Simulation summary

elementary step AlH2I* → AlHI* + H* on the Al/Cu-terminated η2-CuAl(001) surface, with cell axes ordered b < c < a
functional: rev-vdW-DF2
remark: this method missed its lab check; a lower path, on which other bonds change too, may exist; the barrier may be too low, as DFT didn't follow the whole path
activation barrier relative to the adsorbed reactant: 0.75 eV
apparent activation energy relative to the gas-phase reactant: -1.46 eV